DFT results

Calculations on Pb4 S3 Te1 (No. 65) with r²SCAN yield a lattice parameter a of 8.650 angstrom, a b of 12.25 angstrom, a lattice parameter c of 4.331 angstrom, a theoretical density of 7.617 g/cc and a mean NN distance of 3.011 angstrom.
With PBEsol, we obtain for Cd2 Cl12 K1 Rb1 Rh2 (No. 5) (remark: doubtful) a reciprocal of the direction-averaged inverse hole effective mass of 3.213 m₀.
Calculations on LiTaTe2 (P63/mmc) with PBEsol yield an average electron effective mass of 0.40 m₀.
Calculations on Au1 H3 K1 (No. 139) with PBEsol yield an enthalpy of formation of -0.22 eV/atom.
With rev-vdW-DF2, we obtain for Cu2 Hg1 Pb1 Se1 Te3 (No. 8) (on the lattice of Cu2HgGeSeTe3) a density of states N(E) averaged over approximately EF ± 0.2 eV of 0.200 states/eV per atom.
With r²SCAN, we obtain for Au3 Fe2 Ge1 (No. 194) an enthalpy of formation of 0.40 eV/atom.
Calculations on SrCaV2O7 (C2) with r²SCAN yield a transverse elastic wave velocity in the polycrystal of 2.845 km/s and an elastic Debye temperature θD of 381.2 K.
Calculations on SrP2PtO6 (R-3) (on the lattice of SrB2PtO6) with HSE06 yield a reflectance at 589 nm of 15.49 %, an optical constant n at 589 nm of 2.298, an extinction coefficient at 589 nm of 0.000, an optical constant n at 193 nm of 2.329 and an extinction coefficient at 193 nm of 1.526.